First-principles data

DFT-r2SCAN predicts that trigonal CaZrIrO6 (P-31c, no. 163) has a nearest neighbours (Ir–O) of 1.93 Å, a nearest neighbours (Zr–O) of 2.10 Å and a nearest neighbours (Ca–O) of 2.38 Å.

DFT-r2SCAN predicts that hexagonal Ca5Au3 (P6_3/mcm, no. 193) has a states at the Fermi level per eV per atom of its element (Ca 3d) of 0.48 and a states at the Fermi level per eV per atom of its element (Au 5d) of 0.033.

DFT-r2SCAN predicts that cubic NbV4W (F-43m, no. 216) has a mean Bader basin volume (Nb) of 15.5 Å³, a mean Bader basin volume (V) of 12.5 Å³ and a mean Bader basin volume (W) of 21.9 Å³.

r2SCAN+rVV10 predicts that triclinic C10H15N9Zn (P-1, no. 2) has a distance to the next valence band of 0.00 eV.

DFT-r2SCAN predicts that rhombohedral NiPt3 (R-3m, no. 166) has a colour CIELAB (L*) of 87, a colour CIELAB (a*) of 1, a colour CIELAB (b*) of 2 and a colour CIELAB (C*) of 3.

DFT-r2SCAN predicts that tetragonal La2NiAg (P4/mmm, no. 123) has a states at the Fermi level of 1.11 per eV per atom.

DFT-r2SCAN gives tetragonal Cu2InAl3 (P-4m2, no. 115) an absorption of a small sphere in water (400 to 700 nm) of 9.8 μm²/μm³ and an absorption of a small sphere in water (700 to 1350 nm) of 6.5 μm²/μm³.

r2SCAN+rVV10 predicts that monoclinic Tl2Cr2TiSe6 (C2/m, no. 12) has an energy above hull of 11 meV/atom, a cohesive energy of 3.90 eV/atom, a density of 6.38 g/cm³ and a formation energy with spin-orbit coupling of -0.844 eV/atom.

DFT-r2SCAN predicts that orthorhombic BaAuGa2Si (Imm2, no. 44) has an absorption of a small sphere in water (400 to 700 nm) of 13 μm²/μm³ and an absorption of a small sphere in water (700 to 1350 nm) of 6.4 μm²/μm³.

DFT-r2SCAN gives Sr4AgIn12 (Im-3m) a bulk modulus of 40 GPa.

r2SCAN+rVV10 gives monoclinic C7H5F2NO (P2_1/c, no. 14) a volume of 10 Å³ per atom.

DFT-r2SCAN predicts that PuSiPO (Pmc21) has a volume of 19 Å³ per atom.

DFT-r2SCAN gives monoclinic Ba2AlSn3 (Cm, no. 8) a unscreened plasma energy of free electrons of 2.68 eV, a least unscreened plasma energy over polarisations of 2.38 eV, a lowest plasmon of 10.54 eV, a sunlight absorbed by an opaque piece of 57 %, a daylight through a 10 nm film of 26 % and a width of hyperbolic range of 0.00 eV.

r2SCAN+rVV10 gives triclinic C11H9F2N3O (P-1, no. 2) a mean Bader charge (C) of 0.41 e, a mean Bader charge (H) of 0.11 e, a mean Bader charge (O) of -1.19 e, a mean Bader charge (N) of -0.97 e and a mean Bader charge (F) of -0.69 e.

DFT-r2SCAN gives tetragonal SrNiAsH (P4/nmm, no. 129) a field gradient Vzz (Sr) of 0.82 ×10²¹ V/m², a field gradient's asymmetry (Sr) of 0.00, a quadrupole coupling size (Sr) of 6.02 MHz, a highest NQR line (Sr) of 1.00 MHz, a field gradient Vzz (Ni) of 1.14 ×10²¹ V/m² and a field gradient's asymmetry (Ni) of 0.00.

r2SCAN shifted to the HSE06 gap gives NaHgCdF6 (Pc) a refractive index at long wavelengths of 1.89, an electronic permittivity of 3.56, a refractive index at 589 nm of 2.34, a birefringence at long wavelengths of 0.158, a birefringence at 589 nm of 0.478 and an onset of direct absorption at 1 per μm of 1.88 eV.

DFT-r2SCAN gives monoclinic BiGa2BO6 (C2/c, no. 15) a mean Bader charge (Bi) of 2.07 e, a mean Bader charge (Ga) of 1.96 e, a mean Bader charge (B) of 2.45 e and a mean Bader charge (O) of -1.41 e.

DFT-r2SCAN gives cubic Ti3GaN (Pm-3m, no. 221) a plasma frequency of 1.91 eV, a rms Fermi velocity of 1.59 ×10⁵ m/s and a resistivity times mean free path of 22.5 ×10⁻¹⁶ Ω m².

DFT-r2SCAN predicts that cubic MgHfNiCu (F-43m, no. 216) (remark: metallic, and in good metals electrons carry most of the heat) has a bulk over shear modulus of 2.28, a longitudinal sound speed of 4.74 km/s, a transverse sound speed of 2.49 km/s, a mean sound speed of 2.79 km/s, a Debye temperature of 335 K and a minimum lattice thermal conductivity of 0.88 W/(m K).

DFT-r2SCAN predicts that Ni4GeSi (Pnma) has a mean Bader charge (Ni) of -0.15 e, a mean Bader charge (Ge) of 0.08 e and a mean Bader charge (Si) of 0.53 e.

DFT-r2SCAN predicts that hexagonal PdCu2Au3In3 (P-62m, no. 189) has a calculated band gap with spin-orbit coupling of 0.00 eV.

DFT-r2SCAN predicts that tetragonal TiMoRh6 (P4/mmm, no. 123) has a plasma frequency of 5.47 eV, a rms Fermi velocity of 5.65 ×10⁵ m/s, a resistivity times mean free path of 9.88 ×10⁻¹⁶ Ω m², a lowest plasma frequency of 5.43 eV, a highest plasma frequency of 5.49 eV and a resistivity times mean free path along best axis of 9.73 ×10⁻¹⁶ Ω m².

DFT-r2SCAN gives Pt6Ga8Al (R-3) a resistivity times mean free path along worst axis of 26.2 ×10⁻¹⁶ Ω m².

DFT-r2SCAN gives rhombohedral RaHfF6 (R-3m, no. 166) an electrons per atom (filled shells, Hf 5d) of 1.5, a band centre from the valence band top (filled shells, Hf 5d) of -2.34 eV, an electrons per atom (filled shells, F 2p) of 5.6 and a band centre from the valence band top (filled shells, F 2p) of -1.33 eV.

DFT-r2SCAN predicts that monoclinic Y2AgP2O (C2/m, no. 12) has a mean electron effective mass of 0.31 electron masses.

DFT-r2SCAN gives Fe2Se3S (Pm) a formation energy of -0.3 eV per atom.

DFT-r2SCAN predicts that rhombohedral GdAuAl4Ge2 (R-3m, no. 166) has a quadrupole coupling size (Ge) of 15.3 MHz and a highest NQR line (Ge) of 2.55 MHz.

DFT-r2SCAN gives Rh5Pt4Ga4 (I4/m) a volume of 14 Å³ per atom.

DFT-r2SCAN predicts that hexagonal MgRh6SiP3 (P-6m2, no. 187) has a field gradient Vzz (Mg) of -0.02 ×10²¹ V/m², a field gradient Vzz (Si) of 0.14 ×10²¹ V/m², a field gradient's asymmetry (Si) of 0.00, a field gradient Vzz (P) of -3.37 ×10²¹ V/m² and a field gradient's asymmetry (P) of 0.80.

DFT-HSE06 predicts that orthorhombic Rb2VI5Br (Fmm2, no. 42) has a calculated least direct gap of 0.37 eV.

DFT-r2SCAN predicts that tetragonal Pt2VAl (P4/mmm, no. 123) has a field gradient Vzz (V) of -0.98 ×10²¹ V/m², a field gradient's asymmetry (V) of 0.00, a quadrupole coupling size (V) of 1.23 MHz, a highest NQR line (V) of 0.264 MHz, a field gradient Vzz (Al) of -0.24 ×10²¹ V/m² and a field gradient's asymmetry (Al) of 0.00.

r2SCAN shifted to the HSE06 gap gives tetragonal BiPaO4 (I4_1/amd, no. 141) a refractive index at long wavelengths of 2.41, an electronic permittivity of 5.79, a refractive index at 589 nm of 2.50, a birefringence at long wavelengths of 0.032, a birefringence at 589 nm of 0.037 and a Abbe number of 20.